DFT results

r2SCAN predicts that chlorine diffusion along the (001) Σ5 twist boundary in fcc Rh (remark: this method missed its lab check; may depend on the cell's width) has a Cl interstitial/interstitialcy migration energy, [310] direction of 1.29 eV and a Cl interstitial/interstitialcy migration energy, [-130] direction of 1.29 eV.